Calculated properties

AlN (P63mc), H on N's site at the threading mixed (a+c) dislocation, Burgers vector 1/3⟨11-23⟩, line along [0001], glide plane (1-100), lowest core structure found, one defect per 10.0 Å of line
functional: HSE06 on r²SCAN geometries
remark: not checked against measurements
equilibrium charge state q at the dislocation core for E_F = E_VBM + E_g/2: 2 e
ground-state charge of the defect in bulk material away from the dislocation, E_F at the middle of the band gap: 2 e
Fermi level above the bulk VBM at which the defect at the core changes between charge states +2 and 0: 3.02 eV
Fermi level above the bulk VBM at which the defect at the core changes between charge states 0 and -2: 3.63 eV
(+2/0) transition level above the bulk valence band maximum for the defect in bulk material: 3.15 eV
(0/-1) transition level above the bulk valence band maximum for the defect in bulk material: 4.75 eV